First-principles data

At the GW (G0W0 from r²SCAN) level, rubidium tungstate (Rb2WO4) (space group C2/m) shows a calculated energy band gap of 7.31 eV.